{"formula": "MgZrO3", "sg": "R-3, #148", "xc": "DD-r²SCANH with spin-orbit coupling", "offset of the lowest direct gap above the band gap computed with DD-r²SCANH [eV]": 0.02}
{"formula": "CaIn2P2", "sg": "P63/mmc, #194", "xc": "DD-r²SCANH with spin-orbit coupling", "offset of the lowest direct gap above the band gap computed with DD-r²SCANH [eV]": 0.25}
{"formula": "zinc-blende AlP", "sg": "F-43m, #216", "xc": "DD-r²SCANH", "offset of the lowest direct gap above the band gap computed with DD-r²SCANH [eV]": 2.05}
{"formula": "Rb2GeSe3", "sg": "C2/m, #12", "xc": "DD-r²SCANH with spin-orbit coupling", "offset of the lowest direct gap above the band gap computed with DD-r²SCANH [eV]": 0.09}
{"formula": "Rb3Ca2F7", "sg": "I4/mmm, #139", "xc": "DD-r²SCANH with spin-orbit coupling", "offset of the lowest direct gap above the band gap computed with DD-r²SCANH [eV]": 0.05}
{"formula": "Mg3In2Se6", "sg": "R3, #146", "xc": "DD-r²SCANH with spin-orbit coupling", "offset of the lowest direct gap above the band gap computed with DD-r²SCANH [eV]": 0.00}
{"formula": "Ge3As2P", "sg": "C2/m, #12", "xc": "DD-r²SCANH with spin-orbit coupling", "offset of the lowest direct gap above the band gap computed with DD-r²SCANH [eV]": 0.10}
{"formula": "MgCN2", "sg": "R-3m, #166", "xc": "DD-r²SCANH", "offset of the lowest direct gap above the band gap computed with DD-r²SCANH [eV]": 0.70}
{"formula": "Ho2Ti2O7", "sg": "Fd-3m, #227", "xc": "DD-r²SCANH", "remark": "4f levels left out", "offset of the lowest direct gap above the band gap computed with DD-r²SCANH [eV]": 0.00}
{"formula": "brownmillerite Sr2In2O5", "sg": "Ima2, #46", "xc": "DD-r²SCANH with spin-orbit coupling", "offset of the lowest direct gap above the band gap computed with DD-r²SCANH [eV]": 0.00}
{"formula": "GaGeO3", "sg": "P-31m, #162", "xc": "DD-r²SCANH with spin-orbit coupling", "offset of the lowest direct gap above the band gap computed with DD-r²SCANH [eV]": 0.08}
{"formula": "K4Hf5O12", "sg": "P-3m1, #164", "xc": "DD-r²SCANH with spin-orbit coupling", "offset of the lowest direct gap above the band gap computed with DD-r²SCANH [eV]": 0.00}
{"formula": "ZnGaPS", "sg": "P3m1", "xc": "DD-r²SCANH with spin-orbit coupling", "offset of the lowest direct gap above the band gap computed with DD-r²SCANH [eV]": 0.00}